Computed values

NbSn2PtS8 (space group P2/m) by HSE06+D3(BJ) (remark: doubtful: it includes the strain energy of another functional's geometry) -> heat of formation -0.64 eV atom⁻¹
AgNCO (space group Cmcm) by r²SCAN+D3(BJ)-ATM -> heat of formation 0.35 eV atom⁻¹
ZrAlNb2C3 (space group Cm) by PET-OMAD-S (machine-learned potential) -> heat of formation -0.38 eV atom⁻¹
ordered Hg0.2Zn0.7Cd0.1S0.4Se0.6 (space group Cm) by PET-OMAD-S (machine-learned potential) -> heat of formation -0.58 eV atom⁻¹
HfTaSnSe6 (space group Cm) by optB88-vdW (remark: doubtful: it includes the strain energy of another functional's geometry) -> heat of formation -0.81 eV atom⁻¹
YRuRhSn (space group F-43m) by PET-MAD-S 1.6 (machine-learned potential) -> heat of formation -0.62 eV atom⁻¹
Ba2ZnNSb (space group P21/m) by SCAN (remark: doubtful: it includes the strain energy of another functional's geometry) -> heat of formation -0.88 eV atom⁻¹
ordered MoReS2.5Se1.5 (space group Pm) by vdW-DF2 (remark: doubtful: it includes the strain energy of another functional's geometry) -> heat of formation -0.43 eV atom⁻¹
Fe2Si (space group P4/mmm) by BEEF-vdW (remark: doubtful: it includes the strain energy of another functional's geometry) -> heat of formation -0.28 eV atom⁻¹; vs observed: Fe2Si (phase not stated): formation enthalpy -77.9 kJ/mol, or -0.269 eV/atom
HfMoSi (space group P-62m) by HSE06 (remark: doubtful: it includes the strain energy of another functional's geometry) -> heat of formation -0.67 eV atom⁻¹
TlCdCrCl6 (space group P312) by r²SCAN+rVV10 (remark: doubtful: it includes the strain energy of another functional's geometry) -> heat of formation -1.42 eV atom⁻¹
Ti3Rh3Pt3CuPd2 (space group P-1) by r2SCAN -> heat of formation -0.76 eV atom⁻¹